First-principles data

## a free-standing (011) film of 8 cation layers cut from polar orthorhombic (Pca21) HfO2, polar axis c, with 3 NH3 taken up on each face per 37 Å² cell
LDA on r²SCAN+rVV10 geometries results
remark: not checked against measurements; some molecules are loosely bound and turn easily; sensitive to the arrangement of H
vacuum level at the polarization's positive face minus that at its negative face: -0.99 eV

## a free-standing (111) film of 5 cation layers cut from polar orthorhombic (Pca21) ZrO2, polar axis c, with 1 × (Cl⁻ added on the positive face and H⁺ added on the negative face) per 46 Å² cell
r²SCAN on r²SCAN+rVV10 geometries results
remark: not checked against measurements; sensitive to the arrangement of H
vacuum level at the polarization's positive face minus that at its negative face: 1.28 eV